DFT results

PBEsol+DMFT gives NbMnCoGa (F-43m) a largest long-lived d-shell local moment in the paramagnetic state of 0.213 μ_B, a maximum instantaneous local moment of a d shell of 1.842 μ_B and a quasiparticle mass renormalization of 1.407.
PBEsol+DMFT predicts that a neutral Mn vacancy in MnCo3 (P-6m2) (36-atom cell) has a largest long-lived d-shell local moment in the paramagnetic state of 0.635 μ_B and a maximum instantaneous local moment of a d shell of 2.211 μ_B.